Computed values

At the G0W0 from r2SCAN level, Mg2SnO4 [P4122] (gap: G0W0, wavelength: 589, thickness: 500) shows a calculated band gap by G0W0 to which the spectrum is moved of 5.79 eV.